First-principles data

| crystal | space group | system | method | orientationally averaged κ_lat at 300 K from r2SCAN [W/mK] | lattice contribution to the thermal conductivity along the least conducting axis at 300 K, calculated by solving the BTE with the r²SCAN functional [W/mK] | lattice thermal conductivity anisotropy ratio κ_max/κ_min at 300 K (BTE, r2SCAN) | average frequency-normalised phonon linewidth at 300 K (Boltzmann transport, r2SCAN) [%] | off-diagonal fraction κOD/κL at 300 K (BTE, r2SCAN) [%] |
|---|---|---|---|---|---|---|---|---|
| BaKSb | F-43m | temperature: 300 | Boltzmann equation in r²SCAN | 2.84 | 2.84 | 1.00 | 1.8 | 1 |